At the r²SCAN level, a Zn atom (bonded to 4 O; 2.76 Å from the defect) at an O vacancy (charge +2; the missing O was bonded to 1 In, 1 Ga and 1 Zn; nearest metals In at 2.2 Å, Ga at 2.4 Å, Zn at 2.7 Å, Zn at 2.8 Å and In at 3.2 Å) in amorphous form of InGaZnO<sub>4</sub> (remark: not checked against measurements; a learned potential made the glass; without the cell's charged background, about 0.2 eV higher per unit of positive charge; with the core hole its sign may differ) shows a Zn 1s XPS binding energy shift (initial-state approximation) referenced to the mean of all Zn sites in the defect-free film of 0.60 eV and an initial-state Zn 1s core-level shift (CLS) from the same atom's binding energy in the pristine structure of 0.48 eV.